Simulation summary

When Au4GeBi5 [C2/m] is calculated with r²SCAN+rVV10, the n(Bi 6s) per atom summed over filled states is 1.9, the occupied Bi 6s band center relative to the Fermi level is -11.00 eV, the n(Bi 6p) per atom summed over filled states is 3.1 and the occupied Bi 6p band center relative to the Fermi level is -3.02 eV.
When Sr₂Sc₂Bi₂S [I4/mmm, #139] is calculated with r²SCAN+rVV10, the R(450 nm) is 39 %, the R(550 nm) is 36 %, the R(633 nm) is 36 % and the R(650 nm) is 35 %.
We ran r²SCAN+U on Ra2NiPoO6 [R-3m] and found that its spacing between the uppermost valence band and the next one of like spin is 0.15 eV.
When Ti₂Nb₄Si₃C₃ [C2/c, #15] is calculated with DFT (r2SCAN), the heat of formation is -0.70 eV atom⁻¹.
We ran r²SCAN+rVV10 shifted to the HSE06 gap on C₂₆H₄₈Cl₂P₂Pd [P1, #1] and found that its refractive index extrapolated to infinite wavelength is 1.71, its optical dielectric constant is 2.91, its RI at 589 nm is 1.73, its birefringence Δn at long wavelengths is 0.068, its Δn(589 nm) is 0.081 and its Abbe no. is 38.
When SrPtSn [C2/m, #12] is calculated with DFT (r2SCAN), the strontium 4d density of states at the Fermi energy per eV per strontium atom is 0.34, the platinum 5d density of states at the Fermi energy per eV per platinum atom is 0.22, the tin 5s density of states at the Fermi energy per eV per tin atom is 0.052 and the tin 5p density of states at the Fermi energy per eV per tin atom is 0.42.
We ran r²SCAN+U on Co₃V(PO₄)₄ [Pm, #6] and found that its mean atoms-in-molecules (AIM) basin volume for Co is 8.5 Å3, its mean atoms-in-molecules (AIM) basin volume for V is 7.2 Å3, its mean atoms-in-molecules (AIM) basin volume for P is 2.8 Å3 and its mean atoms-in-molecules (AIM) basin volume for O is 14.1 Å3.
We ran DFT (r2SCAN) on Nb₂Co₄Zn₃ [C2/m, #12] and found that its shortest Co–Co bond length is 2.46 angstrom, its minimum cobalt–zinc bond distance d_min is 2.50 angstrom and its minimum niobium–cobalt bond distance d_min is 2.52 angstrom.
When Y₃Pt₄Ga₇ [C2/m, #12] is calculated with DFT (r2SCAN), the avg. Bader charge (Y) is 1.77 e, the avg. Bader charge (Pt) is -1.62 e and the avg. Bader charge (Ga) is 0.16 e.
We ran DFT (r2SCAN) on 9R Cu and found that its n(Cu 3d) per atom summed over filled states is 9.8 and its occupied Cu 3d band center relative to the Fermi level is -3.01 eV.
We ran r²SCAN+U on ZnCo(PO₄)(OH) [P-1, #2] and found that its n(Zn 3d) per atom summed over filled states is 9.9, its occupied Zn 3d band center relative to the valence band maximum is -4.94 eV, its n(Co 3d) per atom summed over filled states is 7.2, its occupied Co 3d band center relative to the valence band maximum is -2.38 eV, its n(H 1s) per atom summed over filled states is 0.3 and its occupied H 1s band center relative to the valence band maximum is -6.90 eV.
We ran DFT (r2SCAN) on TiTaMoMn [P4mm, #99] and found that its heat of formation is -0.09 eV atom⁻¹.
When C₆H₁₈MgN₄O₁₂S₂ [P-1, #2] is calculated with r²SCAN+rVV10, the m*h (6° off [101]) is 12 mₑ and the m*h (5° off [10−1]) is 22 mₑ.
We ran r²SCAN+rVV10 on Ca₂HfZrSb₄ [P2/m, #10] and found that its K0 is 61 GPa.
We ran DFT (r2SCAN) on Ca₄GeAs [P4/mmm, #123] and found that its elastic tensor component C11 is 75.1 GPa, its elastic tensor component C12 is 34.6 GPa, its elastic tensor component C13 is 14.0 GPa, its elastic tensor component C33 is 91.7 GPa, its elastic tensor component C44 is 19.8 GPa and its elastic tensor component C66 is 40.7 GPa.
We ran r²SCAN+U shifted to the HSE06 gap on Sr₂MnTaO₆ [C2/m, #12] and found that its theoretical absorption onset relative to the band gap is 0.44 eV, its energy at which direct absorption first reaches 10 per micrometre is 4.58 eV, its direct absorption coefficient at 589 nm is 0.00 per μm and its theoretical maximum power conversion efficiency of a 0.5 μm thick solar cell from direct absorption is 4.5 %.